First-principles data

| Crystal | Symmetry | Case | Theory | Enthalpy of dissolution per La atom [eV] | Solution energy of La at the solubility limit [eV] | Volume change per La solute atom [Å^3] |
|---|---|---|---|---|---|---|
| D03 Ta3W | Fm-3m, cubic | dilute La dopant | DFT (r2SCAN) | 2.83 | 2.83 | 7.5 |
| HfZr3N4 | R-3m, rhombohedral | dilute La dopant | DFT (r2SCAN) | -0.83 | 1.11 | 10.7 |